Simulation summary

1. HfZr5NbN7 (R3m), neutral Zr monovacancy (site 2 of 5), periodic cell with 42 atoms: DFT-PBEsol DOS near EF (about ±0.4 eV) 0.303 states/eV per atom
2. CuNi2TeO6 (R3), Al substituting for Cu, 1 of 4 replaced: DFT-PBEsol DOS near EF (about ±0.4 eV) 0.366 states/eV per atom, DOS spin polarization near EF -42.33 %, M_tot per cell 2.016 Bohr magnetons, maximum local spin moment 1.401 Bohr magnetons